Computed values

Within ωB97M-V//ωB97X-D3(BJ), the gas-phase dissociation Ni(EtCp)(OH)⁺ → Ni(EtCp) + OH⁺ (remark: not checked against measurements; spin-contaminated) is found to have a dissociation energy at 0 K of 9.21 eV.

The reaction O-H* + HfCl4 → O-HfCl3* + HCl on amorphous MoO3 with 4.1 × 10¹⁴ OH/cm² (model of Mo native oxide) (1.46 nm² surface unit cell, gas-phase pressure of 10 Pa) was studied in transition-state theory on HSE06-D3(BJ)//r2SCAN+rVV10 (remark: not checked against measurements; one patch of a glass that a learned potential made), where its Arrhenius activation energy of desorption of the gaseous product (250 °C) equals 0.46 eV and its log10 of the rate constant of desorption of the gaseous product in s⁻¹ (250 °C) equals 11.1.